Simulation summary

r2SCAN, averaged at 300 K gives PbGeO3 (lead metagermanate) (#148) an avg. mh* of 1.22 m0. r2SCAN+rVV10, averaged at 300 K gives α-thorium(IV) silicate an avg. mh* of 1.44 m0. r2SCAN+rVV10, averaged at 300 K predicts that HgBe2F6 (#15) has an avg. mh* of 5.35 m0. r2SCAN+rVV10, averaged at 300 K predicts that cubic lead(II) zirconate has an avg. mh* of 1.61 m0. r2SCAN+rVV10, averaged at 300 K predicts that YBiCl6 (#38) has an avg. mh* of 2.02 m0. r2SCAN+rVV10, averaged at 300 K predicts that NaInSnO4 (#62) has an avg. mh* of 2.99 m0. r2SCAN+rVV10, averaged at 300 K predicts that TlAlF6 (P21/c) has an avg. mh* of 3.63 m0. r2SCAN+D4, averaged at 300 K predicts that bismoclite (bismuth(III) oxychloride) has an avg. mh* of 1.12 m0. r2SCAN+rVV10, averaged at 300 K predicts that Pb(IO3)2 (lead diiodate) (#147) has an avg. mh* of 0.84 m0. r2SCAN, averaged at 300 K predicts that K2HgCl2F2 (I4/mmm) has an avg. mh* of 2.61 m0. r2SCAN+rVV10, averaged at 300 K predicts that Li2PbF6 (R-3) has an avg. mh* of 5.18 m0. r2SCAN+rVV10, averaged at 300 K predicts that K2PtCl6-type thallium hexachlorozirconate has an avg. mh* of 1.60 m0. r2SCAN, averaged at 300 K predicts that NaGe2N3 (#36) has an avg. mh* of 2.27 m0. r2SCAN+rVV10, averaged at 300 K predicts that YInF6 (R-3) has an avg. mh* of 11.07 m0. r2SCAN+rVV10, averaged at 300 K gives NaYCdF6 (P3) an avg. mh* of 9.87 m0. r2SCAN, averaged at 300 K predicts that ZnIn2O2Cl4 (#12) has an avg. mh* of 1.75 m0.